Calculated properties

- near-interface oxygen vacancy in a-Al2O3/a-InGa3Zn2O8, 6.7 Å into the amorphous InGa3Zn2O8 from interface 2, total charge +1, reaction: H in the O vacancy → the vacancy + H on a nearby anion: DFT-HSE06 (remark: one path at one site in one model; more than one step, with one saddle converged; not checked against measurements) ETS − EIS 1.35 eV
- a regular O atom near the interface of amorphous HfO2 on amorphous In3GaZn2O8, 2.0 Å into the amorphous HfO2 from interface 1, total charge +1, reaction: O-H → H on another O, sought towards the channel's middle: DFT-HSE06 (remark: one path at one site in one model; a higher saddle may be missing; more than one step, with one saddle converged; not checked against measurements) ETS − EIS 1.17 eV
- singly coordinated O with a dangling bond, bonded to one Si, near the SiO2/Si(001) interface, interface model 2, 3.4 Å into the amorphous SiO2 from interface 2, total charge 0, reaction: O-H + H′2 → O-H′ + HH′: r²SCAN+rVV10 (remark: one path at one site in one model; the same calculation in HSE06 missed its lab check) ETS − EIS 2.53 eV, reverse barrier 2.57 eV, reaction energy -0.04 eV
- O vacancy near the interface of HfO2/SiO2 on the (001) surface of Si, 0.3 Å into the Si from interface 1, the upper (001) face of Si against SiO2, total charge 0, reaction: among the atoms of Si-Si + HCl, a step that breaks Si-Si, Hf-Cl and O-H and forms Si-H, Si-Cl and Si-H: r²SCAN+rVV10 (remark: one path at one site in one model; a more direct path may be much lower; an end point may not be fully relaxed; more than one step, with one saddle converged; not checked against measurements) ETS − EIS 1.84 eV
- regular O atom near the interface of amorphous Al2O3 on ZnO(11-20), 2.1 Å into the amorphous Al2O3 from interface 1, total charge +1, reaction: O-H → H on another O, sought towards the channel's middle: HISS (remark: one path at one site in one model; the bonds that change differ from those named; not checked against measurements) ETS − EIS 1.56 eV, reverse barrier 1.79 eV, reaction energy -0.23 eV
- Si dangling orbital (•Si≡Ge2Si) in the near-interface region of HfO2/SiO2 on (001)-oriented Si0.75Ge0.25 strained to the Si lattice, 0.6 Å into the Si0.75Ge0.25 from interface 4, the lower (001) face of Si0.75Ge0.25 against SiO2, total charge 0, reaction: Si• + H2O → Si-OH + H: DFT-r2SCAN (remark: one path at one site in one model; the released atom ends up bonded, not free; may include a change elsewhere in the stack; not checked against measurements) ETS − EIS 1.13 eV, reverse barrier 1.24 eV, reaction energy -0.11 eV
- regular Al–O bond near the interface between amorphous InGaZnO4 and amorphous Al2O3 on top of it, 0.3 Å into the amorphous InGaZnO4 from interface 1, total charge 0, reaction: among the atoms of Al-O + H2, a step that breaks In-O, Zn-O, Zn-O and H-H and forms Zn-O, Zn-H, Zn-O and O-H: DFT-r2SCAN (remark: one path at one site in one model; a more direct path may be much lower; not checked against measurements) ETS − EIS 1.80 eV, reverse barrier 0.92 eV
- near-interface oxygen vacancy in a-Al2O3/a-In3GaZn2O8, 6.7 Å into the amorphous In3GaZn2O8 from interface 2, total charge +2, reaction: H in the O vacancy + H on a nearby anion → the vacancy + H2: HISS (remark: one path at one site in one model; an end point may not be fully relaxed; not checked against measurements) ETS − EIS 0.28 eV